DFT results

Compound  Space group  observed  Method  Compression modulus [GPa]
Al2O3  Pna2_1  Al2O3 (trigonal, R-3c): bulk modulus 251 GPa (polycrystal, 293 K)  r2SCAN  223